Simulation summary

According to r2SCAN with broken-symmetry determinants, the NV⁻ defect in diamond strained by (−0.3, −0.3, 0)% has a triplet-to-singlet excitation energy of 0.29 eV.
At the r2SCAN with broken-symmetry determinants level, NV⁻ in 3C-SiC with cap Ge+Ge+Ge at (−2, −2, +1.2)% strain shows a triplet-to-singlet excitation energy of 0.20 eV.
At the r2SCAN with broken-symmetry determinants level, NV⁻ in 3C-SiC with back C at (−1, −1.6, +0.5)% strain shows a triplet-to-singlet excitation energy of 0.12 eV.